cubic Ca₆Ag₁₆N (space group Im-3m, no. 229), r2SCAN-relaxed structure by r²SCAN + Boltzmann transport with a constant mean free path (remark: not checked against measurements) → transverse ordinary magnetoresistance Δρ/ρ_0 (three-axis mean, B × mean free path = 100 T·nm) 10 %, transverse ordinary magnetoresistance Δρ/ρ_0 (three-axis mean, B × mean free path = 1000 T·nm) 130 %, longitudinal orbital magnetoresistance Δρ/ρ at Bℓ = 100 T nm, averaged over three axes 6.7 %, longitudinal orbital magnetoresistance Δρ/ρ at Bℓ = 1000 T nm, averaged over three axes 61 %
amorphous oxide of In and Zn in the atomic ratio 1:5, Zn atom (bonded to 4 O and 1 H; to 4 O without the defect; 1.86 Å from the defect) at an O vacancy holding one H (charge -1; as H on metal; the missing O was bonded to 4 Zn; nearest metals Zn at 1.8 Å, Zn at 1.9 Å, Zn at 2.1 Å, Zn at 2.7 Å and Zn at 3.1 Å) by LAK on r²SCAN geometries (remark: such values missed their lab check; a learned potential made the glass; it may ionize in a larger cell; metals trap two of the electrons, and in HSE06 such forms are almost never as stable as charge +1) → ⁶⁷Zn C_Q 6.8 MHz
baddeleyite-type HfO₂, F_{O}-Fᵢ pair, global-minimum configuration found for each charge state by DD-r²SCAN (remark: not checked against measurements) → defect relaxation volume in charge state -1 at E_F = E_VBM 4.7 Å³, Ω_rel for q = -1 with E_F at the conduction-band minimum 3.4 Å³
pristine Cu(111), tetrakis(dimethylamido)hafnium adsorbed on a full inhibitor layer of (dimethylamino)dimethyl(octyl)silane (bound by SiMe2(nOct)(NMe2) → SiC12H28N* + ½ H2; 1.3 per nm²), less one molecule per cell,, simulation cell cross-section 1.48 nm² by transition-state theory on rev-vdW-DF2//r²SCAN+rVV10 (remark: not checked against measurements; with estimated vibrations) → Arrhenius activation energy for molecular desorption (250 °C) 1.09 eV, base-10 logarithm of the rate constant for desorption of the intact molecule in s⁻¹ at 150 °C 9.3, base-10 logarithm of the rate constant for desorption of the intact molecule in s⁻¹ at 250 °C 11.8
the gas-phase reaction SnMe3(OMe) → SnMe2(OMe) + Me by r²SCAN-D4//PBE0-D3(BJ) → bond-breaking enthalpy at 298 K 257.3 kJ mol⁻¹
Si dangling bond (backed by three N) near the interface of SiO2 on Si3N4 (model 2), 5.4 Å deep in a-Si₃N₄, measured from interface 1 by TASK (remark: one site in one model; the defect moves or rebonds away from this site; the same calculation in HSE06 missed its lab check) → E_t − E_v (+1/-1), a-Si₃N₄ 1.08 eV
a-Si₃N₄ with an areal density of 4.3 per nm² for NH₂ and 4.3 per nm² for NH, (cyclopentadienyl)tris(dimethylamido)hafnium adsorbed on a full inhibitor layer of CF3COOH (bound by CF3COOH + NH2* → C2O2F3* + NH3; 3.4 per nm²), simulation cell cross-section 1.16 nm² by transition-state theory on r²SCAN+rVV10 (remark: not checked against measurements; one patch of a glass that a learned potential made; the slab has a lower form; with estimated vibrations) → Arrhenius activation energy for molecular desorption (250 °C) 0.73 eV, lg(A/s⁻¹) for desorption of the undissociated molecule, T = 250 °C 19.1, base-10 logarithm of the rate constant for desorption of the intact molecule in s⁻¹ at 150 °C 10.4, base-10 logarithm of the rate constant for desorption of the intact molecule in s⁻¹ at 250 °C 12.1
C₂H₄/c-TaN(100), clean surface, distorted, molecular adsorption, coverage 0.65 nm⁻² by r²SCAN+rVV10 (remark: this method missed its lab check; the thin slab distorts; the surface is metastable, as it has a lower form) → energy of adsorption, negative when adsorption is favorable -1.70 eV